DFT results

* C15 Fe2Yb (Fd-3m), V_Fe^{0}, 24-site supercell: PBEsol average outward displacement of the defect's nearest neighbors 0.123 Å, maximum host-atom displacement 0.155 Å